| compound | functional | remark | kAF (T = 300 K) [W/(m K)] | coefficient of thermal diffusivity at 300 K [mm²/s] |
|---|---|---|---|---|
| amorphous Se-Sb (5 at.% Sb, balance Se) | r²SCAN+rVV10 | a learned potential made the glass; this method failed its lab check; its conductivities tend to be low | 0.128 | 0.101 |
| amorphous Se-Ge-Te (34 at.% Ge and 23 at.% Te, balance Se) | r²SCAN+rVV10 | a learned potential made the glass; this method failed its lab check; its conductivities tend to be low | 0.139 | 0.110 |
| amorphous Zr-Hf-La-O (cation ratio Zr:Hf:La = 52:25:23) | r²SCAN+rVV10 | a learned potential made the glass; this method failed its lab check; its conductivities tend to be low | 0.858 | 0.358 |
| amorphous S-As-Se (39 at.% As and 21 at.% Se, balance S) | r²SCAN+rVV10 | a learned potential made the glass; this method failed its lab check; its conductivities tend to be low | 0.162 | 0.117 |
| amorphous Si42Nb32Ge26 oxide | r²SCAN+rVV10 | a learned potential made the glass; the cells have voids; this method failed its lab check; its conductivities tend to be low | 0.651 | 0.364 |
| amorphous Ba-Hf-Ta-O (cation ratio Ba:Hf:Ta = 50:27:23) | r²SCAN+rVV10 | a learned potential made the glass; this method failed its lab check; its conductivities tend to be low | 0.489 | 0.253 |
| amorphous Si37.1La3.2O20.9N38.8 | r²SCAN+rVV10 | a learned potential made the glass; this method failed its lab check; its conductivities tend to be low | 1.09 | 0.548 |
| amorphous Si67La19Al14 oxynitride with 60% N | r²SCAN+rVV10 | a learned potential made the glass; this method failed its lab check; its conductivities tend to be low | 0.940 | 0.463 |
| amorphous Te-Ge-Se (26 at.% Ge and 7 at.% Se, balance Te) | r²SCAN+rVV10 | a learned potential made the glass; this method failed its lab check; its conductivities tend to be low | 0.127 | 0.108 |
| amorphous Sn38Ga32In30 oxide | r²SCAN+rVV10 | a learned potential made the glass; this method failed its lab check; its conductivities tend to be low | 0.817 | 0.328 |
| amorphous GeTeSe2 | r²SCAN+rVV10 | a learned potential made the glass; this method failed its lab check; its conductivities tend to be low | 0.130 | 0.106 |
| amorphous Al-Ge-O (cation ratio Al:Ge = 59:41) | r²SCAN+rVV10 | a learned potential made the glass; this method failed its lab check; its conductivities tend to be low | 0.970 | 0.415 |
| amorphous Hf23.8Al16.5O34.6N25.1 | r²SCAN+rVV10 | a learned potential made the glass; this method failed its lab check; its conductivities tend to be low | 0.773 | 0.321 |
| amorphous SiC2.571 (ρ = 2.176 g/cm³) | r²SCAN+rVV10 | a learned potential made the glass; this method failed its lab check; its conductivities tend to be low | 1.01 | 0.598 |
| amorphous Zr-Y-Hf-O (cation ratio Zr:Y:Hf = 70:21:9) | r²SCAN+rVV10 | a learned potential made the glass; this method failed its lab check; its conductivities tend to be low | 0.983 | 0.395 |
| amorphous Ta-Nb-Hf-O (cation ratio Ta:Nb:Hf = 58:28:14) | r²SCAN+rVV10 | a learned potential made the glass; this method failed its lab check; its conductivities tend to be low | 0.677 | 0.311 |